clean W(110), reaction Al(iBu)3 → Al(iBu)2* + iBu* (Al(iBu)3 = triisobutylaluminium), 1.48 nm² cell, gas at 10 Pa
functional: transition-state theory on r2SCAN+rVV10
remark: this method missed its lab check on sticking probabilities
log10(r_net / s⁻¹) per site at 150 °C, competing reactions neglected: 4.3
log10(r_net / s⁻¹) per site at 250 °C, competing reactions neglected: 4.2
log10(r_net / s⁻¹) per site at 350 °C, competing reactions neglected: 4.2
log10(r_net / s⁻¹) per site at 450 °C, competing reactions neglected: 4.1

hydroxylated ZrO2(-111) in the monoclinic phase, with 4.5 bridging OH/nm², reaction O-H* + Ru(tmm)(CO)3 → O-Ru(CO)3(tmm·H)* (Ru(tmm)(CO)3 = tricarbonyl(trimethylenemethane)ruthenium) at a full inhibitor layer of bis(dimethylamino)dimethylsilane (bound by SiMe2(NMe2)2 + H* → SiC4H12N* + C2H7N; 2.3 per nm²), less one molecule per cell,, 1.33 nm² cell, gas at 10 Pa
functional: transition-state theory on HSE06-D3(BJ)//r2SCAN+rVV10
remark: not checked against measurements; the product can fall back, so it assumes a further step that takes 1 s; with estimated vibrations
log10(r_net / s⁻¹) per site at 150 °C, competing reactions neglected: -10.4
log10(r_net / s⁻¹) per site at 250 °C, competing reactions neglected: -11.0
log10(r_net / s⁻¹) per site at 350 °C, competing reactions neglected: -11.4

amorphous Al2O3 surface with an OH density of 7.2 nm⁻², reaction W(CO)6 → W(CO)5* + CO at a full inhibitor layer of aniline (bound by aniline + OH* → C6H6N* + H2O; 4.5 per nm²), less one molecule per cell,, 1.11 nm² cell, gas at 10 Pa
functional: transition-state theory on r2SCAN+rVV10
remark: not checked against measurements; from a constrained structure, not a true saddle; one patch of a glass that a learned potential made; the slab has a lower form; with estimated vibrations
log10(r_net / s⁻¹) per site at 150 °C, competing reactions neglected: -28.2
log10(r_net / s⁻¹) per site at 250 °C, competing reactions neglected: -22.9
log10(r_net / s⁻¹) per site at 350 °C, competing reactions neglected: -19.3

Ru(0001) with a (2×2) overlayer of 0.25 ML O in hcp hollow sites, reaction H2 → H* + H* (with one H going to the surface's O), 1.01 nm² cell, gas at 10 Pa
functional: transition-state theory on r2SCAN+rVV10
remark: this method missed its lab check on barriers; the product can fall back, so it assumes a further step that takes 1 s; with estimated vibrations
log10(r_net / s⁻¹) per site at 150 °C, competing reactions neglected: -5.7
log10(r_net / s⁻¹) per site at 250 °C, competing reactions neglected: -6.7
log10(r_net / s⁻¹) per site at 350 °C, competing reactions neglected: -7.3
log10(r_net / s⁻¹) per site at 450 °C, competing reactions neglected: -7.8

clean Cu(111), reaction Si(nBu)(OH)3 → C4H11O3Si* + H* (by C-H scission; Si(nBu)(OH)3 = butyltrihydroxysilane), 0.88 nm² cell, gas at 10 Pa
functional: transition-state theory on r2SCAN+rVV10
remark: this method missed its lab check on sticking probabilities; assumes that the H is carried off; crowded by its periodic images; with estimated vibrations
log10(r_net / s⁻¹) per site at 150 °C, competing reactions neglected: -3.8
log10(r_net / s⁻¹) per site at 250 °C, competing reactions neglected: -3.4
log10(r_net / s⁻¹) per site at 350 °C, competing reactions neglected: -3.1
log10(r_net / s⁻¹) per site at 450 °C, competing reactions neglected: -2.8

pristine (100) surface of TiN, reaction Ru(tmm)(CO)3 → Ru(tmm)(CO)2* + CO* (Ru(tmm)(CO)3 = tricarbonyl(trimethylenemethane)ruthenium) at a full inhibitor layer of ethanethiol (bound by EtSH → C2H5S* + ½ H2; 5.0 per nm²), 1.78 nm² cell, gas at 10 Pa
functional: transition-state theory on rev-vdW-DF2//r2SCAN+rVV10
remark: not checked against measurements; a higher saddle may lie on the way; from a constrained structure, not a true saddle; its electronic state is in doubt; the product can fall back, so it assumes a further step that takes 1 s; with estimated vibrations
log10(r_net / s⁻¹) per site at 150 °C, competing reactions neglected: -28.1
log10(r_net / s⁻¹) per site at 250 °C, competing reactions neglected: -25.3
log10(r_net / s⁻¹) per site at 350 °C, competing reactions neglected: -23.4

amorphous Ta2O5 surface with an OH density of 4.7 nm⁻², reaction O-H* + HfCp2Me2 → O-Hf(C5H5)2Me* + CH4 (HfCp2Me2 = bis(cyclopentadienyl)dimethylhafnium), 1.27 nm² cell, gas at 10 Pa
functional: transition-state theory on rev-vdW-DF2//r2SCAN+rVV10
remark: this method missed its lab check on sticking probabilities; one patch of a glass that a learned potential made; the saddle covers only part of the step; the slab has a lower form
log10(r_net / s⁻¹) per site at 150 °C, competing reactions neglected: 4.1
log10(r_net / s⁻¹) per site at 250 °C, competing reactions neglected: 4.1
log10(r_net / s⁻¹) per site at 350 °C, competing reactions neglected: 3.8
log10(r_net / s⁻¹) per site at 450 °C, competing reactions neglected: 3.2

amorphous HfO2 surface with an OH density of 6.7 nm⁻², reaction Ta(NMe2)5 → Ta(NMe2)4* + NMe2* (with one of the surface's OH pulled off it and onto the Ta, so that the unit has no bond to the surface; Ta(NMe2)5 = pentakis(dimethylamido)tantalum), 1.19 nm² cell, gas at 10 Pa
functional: transition-state theory on ωB97M-V//r2SCAN+rVV10
remark: r2SCAN+rVV10 missed its lab check on sticking probabilities; a lower, reacted state exists; a product has no bond to the surface, and might desorb; crowded by its periodic images; one patch of a glass that a learned potential made; the product can fall back, so it assumes a further step that takes 1 s; with estimated vibrations
log10(r_net / s⁻¹) per site at 150 °C, competing reactions neglected: -5.4
log10(r_net / s⁻¹) per site at 250 °C, competing reactions neglected: -7.5
log10(r_net / s⁻¹) per site at 350 °C, competing reactions neglected: -8.9
log10(r_net / s⁻¹) per site at 450 °C, competing reactions neglected: -9.9